| Formula | Symmetry | System | Theory | Remark | Result |
|---|---|---|---|---|---|
| RbKPb2As2 | P3m1, trigonal | Cs_Rb center, substituted fraction x = 1/4 | r2SCAN meta-GGA | - | a-axis lattice constant 4.333 Å; unit cell dimension c 12.86 Å; average nearest-neighbor distance at the 3-coordinate dopant site 3.466 Å; relative change in volume per atom 1.033 % |
| dicobalt nitride | - | film with its surfaces parallel to the (100) planes, thickness ≈ 8 Å | DFT (PBEsol) | - | a-axis lattice constant 2.792 Å; length of lattice vector b 4.485 Å; average nearest-neighbour interatomic distance 1.840 Å; thickness d from the bottommost to the topmost atom 7.385 Å |
| ThTlTe2Br | P2_1/m, monoclinic | (110) facet, 8.0 Å thin film | r2SCAN meta-GGA | - | computed energy gap 1.81 eV |
| TaSi2 | P3212 | Sn substituting for Ta, 1 in 9 | PET-OMAD-S (machine-learned potential) | - | substitution energy E_sub 4.97 eV |
| SrCaAuAl | Amm2, orthorhombic | V_Ca[0] center, 24 atoms per supercell | r2SCAN meta-GGA | - | N(E) within ~0.4 eV of E_F 0.699 states/eV per atom |
| TlSbO4 | Cmmm | (100) surface, 10.3 Å film | MACE-MPA-0 (machine-learned potential) | - | E_surf 1.34 J/m² |
| CaMg8Pd4 | C2/m, monoclinic | Zr_Ca center, substituted fraction x = 1/4 | BEEF-vdW | - | N(E) within ~0.4 eV of E_F 0.468 states/eV per atom |
| ScGaO3 | C2/c | (001) surface, 7.9 Å film | r2SCAN meta-GGA | - | ionisation energy 6.52 eV |
| Nb3Ir | Pm-3n, cubic | Zn_Ir center, substituted fraction x = 1/8 | HISS | - | N(E) within ~0.4 eV of E_F 0.490 states/eV per atom |
| MgCuP | F-43m, cubic | (110) facet, 6.1 Å thin film | DFT-LDA | - | ionisation energy 4.16 eV |
| TaPt3Ni | C2/c | (001) surface, 4.4 Å film | HSE12s | - | N(E) within ~0.2 eV of E_F 0.570 states/eV per atom |
| MoCoGe | Pnma, orthorhombic | - | DFT (PBEsol) | - | E_f -0.22 eV per atom |
| TlCu2InCl6 | R-3, rhombohedral | - | PBE0 | - | computed max. energy gap near E_F 3.651 eV; computed HOMO-LUMO gap 3.651 eV |
| Al3P2As | Pm | - | r2SCAN meta-GGA | - | a-axis lattice constant 6.792 Å; length of lattice vector b 3.921 Å; unit cell dimension c 9.598 Å |
| TaNb4Si3 | C2/c | - | r2SCAN+SOC | - | N(E) within ~0.4 eV of E_F 0.507 states/eV per atom |
| Cs2RbScF6 | Fm-3m, cubic | (110) facet, 13.2 Å thin film | vdW-DF2 | - | computed energy gap 5.10 eV |
| Sc5AgSe8 | F-43m | - | HSE06 hybrid DFT | - | crystallographic density D_x 4.503 g cm⁻³; average nearest-neighbour interatomic distance 2.615 Å; a-axis lattice constant 11.25 Å; average nearest-neighbor distance around Se (CN = 4) 2.690 Å |
| Hf5TiC2N4 | P-3m1 | neutral Hf vacancy (site 1 of 3), 36-atom cell, from the pure elements | HSE06 hybrid DFT | doubtful: it includes the strain energy of another functional's geometry | E_f 5.23 eV |
| MnAlSi | Pnma, orthorhombic | (010) facet, 9.1 Å thin film | PET-OMat-S (machine-learned potential) | - | E_surf 2.29 J/m² |
| Y3ScAl4O12 | Pm, monoclinic | - | HSE06 hybrid DFT | - | average nearest-neighbor distance around Sc (CN = 8) 2.306 Å; average nearest-neighbor distance around Y (CN = 8) 2.382 Å |
| Mg6MnGa2 | - | (10-10) film, about 14 Å thick (on the ordered crystal's own axes), with In for the outermost Ga | HSE06 hybrid DFT | doubtful | workfunction 3.90 eV |
| HfMoSi | P-62m | - | r2SCAN meta-GGA | - | N(E) within ~0.2 eV of E_F 0.976 states/eV per atom |
| La2Co2Si | R-3m, rhombohedral | - | DFT (PBEsol) | - | N(E) within ~0.4 eV of E_F 1.052 states/eV per atom |
| YWN3 | Cmcm, orthorhombic | (001) facet, 6.0 Å thin film | r2SCAN+rVV10+SOC | doubtful: it includes the strain energy of another functional's geometry | E_surf 1.38 J/m² |